DFT results

Within transition-state theory on r²SCAN-D4//PBE0-D3(BJ), the gas-phase reaction Co(dmap)3 + H2O → Co(OH)(dmap)2 + Hdmap (dmap: 1-dimethylamino-2-propoxo) (remark: not checked against measurements; the saddle lies below the separated products; a ground state's spin is unsure; the barrier from the reactants' complex may be much higher) is found to have a log10 of the pseudo-first-order rate constant in s⁻¹ at 100 Pa of co-reactant and 200 °C of 1.5, a log10 of the pseudo-first-order rate constant in s⁻¹ at 100 Pa of co-reactant and 300 °C of 1.6 and a log10 of the pseudo-first-order rate constant in s⁻¹ at 100 Pa of co-reactant and 400 °C of 1.7.

Within RPBE on r²SCAN+rVV10 geometries, one Mg atom on freestanding single-layer h-BN with an isolated N monovacancy (remark: not checked against measurements) is found to have a penetration barrier from above, relative to the landing site of 3.47 eV and a ΔE‡ for upward passage through the sheet, relative to the landing site on the lower face of 3.48 eV.

MeCHO adsorbed on β-Si3N4(0001) with 6.0 NH2 and 6.0 NH per nm² (coverage 0.67 per nm², reacted: C2H6NO (with NH2 from the surface, on Si)) was studied in RPBE-D3//r²SCAN+rVV10 (remark: not checked against measurements; other products may be lower), where its adsorption energy with surface reaction, referenced to the gas-phase molecule (exothermic negative) equals -0.90 eV.

The reaction Ge2H6 → Ge2H5* + H* (with the H going to the surface's N or O, opening one of the surface's Si-N bonds) on amorphous Si₂N₂O with surface coverages of 1.7 nm⁻² for NH₂, 3.4 nm⁻² for OH and 3.4 nm⁻² for NH (1.18 nm² periodic slab, gas held at 10 Pa) was studied in transition-state theory on ωB97M-V//r²SCAN+rVV10 (remark: r2SCAN+rVV10 missed its lab check on sticking probabilities; an unconfirmed saddle; its edge-sharing tetrahedra may be unusually reactive; one patch of a glass that a learned potential made; the product can fall back, so it assumes a further step that takes 1 s; the saddle may be that of another motion; the slab has a lower form; with estimated vibrations), where its log10(net TOF / s⁻¹) at 150 °C, without competing reactions equals -15.4, its log10(net TOF / s⁻¹) at 250 °C, without competing reactions equals -14.3, its log10(net TOF / s⁻¹) at 350 °C, without competing reactions equals -14.1 and its log10(net TOF / s⁻¹) at 450 °C, without competing reactions equals -13.9.

Mg at the Cu(111)/α-Al₂O₃(0001) coincidence interface with Al-terminated α-Al₂O₃ (area per solute 0.72 nm², supercell with 13:4 surface cells, rotation angle 13.9°, in-plane strains in Al₂O₃ of -4.2% and -4.2%) was studied in RPBE (remark: the same calculation in r2SCAN missed its lab check; an idealized interface, with no sites tried inside the Al2O3; the cell's two interfaces act on each other across the thin layer; the fracture surfaces are metastable), where its Rice-Wang ΔW_sep per solute, solute retained on the cleaved Cu surface (< 0 embrittling) equals 1.52 eV.

Within DD-r²SCAN, F on the O site next to C on the Al site in sapphire (aluminium oxide) (most stable configuration of each charge state) (remark: not checked against measurements) is found to have a lowest eigenvalue of the elastic dipole tensor in charge state 0 (positive for lattice expansion) of -2.1 eV, an intermediate eigenvalue of the elastic dipole tensor in charge state 0 (positive for lattice expansion) of -1.2 eV and a largest eigenvalue of the defect force-dipole tensor at charge 0 (positive when the defect expands the lattice) of 6.3 eV.

Within r2SCAN, interstitial Mg in C (space group Fd-3m) (in the lowest form on its migration path) (remark: this method missed its lab check) is found to have a relaxation volume at charge +2, Fermi level at the top of the valence band of 14.6 Å^3 and a ΔV_rel (q = +2, E_F = E_C) of 16.3 Å^3.

Within optB88-vdW//rev-vdW-DF2, Mo(CH₂CHCHCH₂)₃ (g) + 12 NH₃ (g) = Mo (s) + 12 HCN (g) + 21 H₂ (g) (remark: this method missed its lab check, putting depositions too far uphill) is found to have a ΔE_elec of reaction of 23.38 eV, a free energy of reaction, ΔG_r, at 200 °C and a partial pressure of 1 bar for each gas of 5.76 eV, a free energy of reaction, ΔG_r, at 300 °C and a partial pressure of 1 bar for each gas of 3.07 eV and a free energy of reaction, ΔG_r, at 400 °C and a partial pressure of 1 bar for each gas of 0.33 eV.